Calculated properties

Calculations on NbW3Se5Te3 (space group P3m1) (+1.5% uniaxial strain along [0001]) with MGGAC (remark: doubtful: the run may have ended in a false, metastable or unconverged electronic or spin state) yield an electronic DOS in a window of about ±0.4 eV centered on the Fermi energy of 0.236 states/eV per atom. Calculations on Ge$_6$Ni$_6$U (space group P6/mmm) with rVV10 yield an electronic DOS in a window of about ±0.4 eV centered on the Fermi energy of 0.980 states/eV per atom, a degree of spin polarisation around E$_F$ of 28.18 % and a highest spin magnetic moment among all atomic sites of 1.854 μ_B. With DFT-PBEsol, we obtain for TaRuAl (space group Amm2) an electronic DOS in a window of about ±0.4 eV centered on the Fermi energy of 0.828 states/eV per atom. With DFT-r2SCAN, we obtain for Zr5BSn3 (space group P63/mcm) (-0.5% uniaxial strain along [1-100]) an electronic DOS in a window of about ±0.4 eV centered on the Fermi energy of 0.547 states/eV per atom, an elastic strain energy of 0.335 meV atom⁻¹ and a uniaxial normal stress (compression negative) of -1.026 GPa. Calculations on Mn2Al5Ga (space group Pbam) with DFT-r2SCAN (remark: not the ground state) yield an electronic DOS in a window of about ±0.4 eV centered on the Fermi energy of 0.378 states/eV per atom and a highest spin magnetic moment among all atomic sites of 3.418 μ_B. Calculations on GeSiTi (space group P2/c) (under biaxial strain of -1.5% in the (010) plane) with DFT-r2SCAN yield an electronic DOS in a window of about ±0.4 eV centered on the Fermi energy of 0.349 states/eV per atom, an elastic strain energy of 6.627 meV atom⁻¹ and an average in-plane stress (σ$_{xx}$ + σ$_{yy}$)/2 (tensile > 0) of -4.769 GPa. With rVV10, we obtain for Se$_7$Sn$_3$TaTe (space group Pm) an electronic DOS in a window of about ±0.4 eV centered on the Fermi energy of 0.374 states/eV per atom. With DFT (LDA), we obtain for VTi2Si3C6 (space group P3m1) an electronic DOS in a window of about ±0.4 eV centered on the Fermi energy of 0.311 states/eV per atom.